compound & symmetry & system & functional & result \\
\hline
B2NP & Pmn21 & -1.5% uniaxial strain along [010] & DFT (r2SCAN) & longest N–X distance (X = first-shell neighbor) 1.722 Å; mean strain normal to the load axis 0.222 % \\
Ge2N2O & Cmc2_1 & uniaxial strain ∥ [010]: +1% & DFT (r2SCAN) & longest N–X distance (X = first-shell neighbor) 1.835 Å; mean strain normal to the load axis -0.143 % \\
AlBN2 & Pm & (100) in-plane biaxial strain of -1.5% & r²SCAN+rVV10 & longest N–X distance (X = first-shell neighbor) 1.589 Å; strain perpendicular to the (100) plane 0.600 % \\
Cr4N & Cmmm & at 5 GPa & DFT (r2SCAN) & longest N–X distance (X = first-shell neighbor) 1.922 Å; ΔV/V0 -1.643 % \\
AgNCO & Cmcm & (010) in-plane biaxial strain of -0.8% & r²SCAN+D3(BJ) & longest N–X distance (X = first-shell neighbor) 1.230 Å \\
Sc2AlGaN4 & C2/m & -1.2% biaxial strain in the (001) plane & DFT (r2SCAN) & longest N–X distance (X = first-shell neighbor) 2.231 Å; strain perpendicular to the (001) plane 1.047 % \\
InB3N4 & Cm & (001) in-plane biaxial strain of +1% & DFT (r2SCAN) & longest N–X distance (X = first-shell neighbor) 1.616 Å; strain perpendicular to the (001) plane -0.761 % \\
In2Al2N3As & Cmm2 & at 1.5 GPa & DFT (r2SCAN) & longest N–X distance (X = first-shell neighbor) 2.207 Å; ΔV/V0 -1.131 % \\
NSe2O & P-1 & pressure: 0.5 GPa & r²SCAN+D3(BJ) & longest N–X distance (X = first-shell neighbor) 1.817 Å; ΔV/V0 -3.172 % \\
Sr6AsN & C2/m & uniaxial strain ∥ [100]: -1% & DFT (r2SCAN) & longest N–X distance (X = first-shell neighbor) 2.678 Å; mean strain normal to the load axis 0.413 % \\
Sn2CN4 & Aea2 & uniaxial strain ∥ [001]: -1.2% & DFT (r2SCAN) & longest N–X distance (X = first-shell neighbor) 2.040 Å; mean strain normal to the load axis 0.067 % \\
Hf3N4 & C2/m & -2.25% biaxial strain in the (001) plane & DFT (r2SCAN) & longest N–X distance (X = first-shell neighbor) 2.350 Å; strain perpendicular to the (001) plane 1.378 % \\
ScGaAlN3 & Imm2 & - & DFT (PBEsol) & longest N–X distance (X = first-shell neighbor) 2.185 Å \\
GaAl3N3As & Pm & +0.8% uniaxial strain along [100] & DFT (r2SCAN) & longest N–X distance (X = first-shell neighbor) 2.147 Å; mean strain normal to the load axis -0.180 % \\
GaAlB2N4 & Cm & -1.6% biaxial strain in the (100) plane & DFT (r2SCAN) & longest N–X distance (X = first-shell neighbor) 1.885 Å; strain perpendicular to the (100) plane 0.744 % \\
wurtzite-derived Mg2SbN3 & Cmc2_1 & - & DFT (r2SCAN) & longest N–X distance (X = first-shell neighbor) 2.160 Å \\
Ta3N5 & Cmcm & - & DFT (r2SCAN) & longest N–X distance (X = first-shell neighbor) 2.261 Å \\